With r2SCAN, we obtain for PtLi2(10-11) (space group P6/mmm) (top layer Li, then Pt) a displacement of surface lithium atoms away from the middle of the slab of 0.50 Å.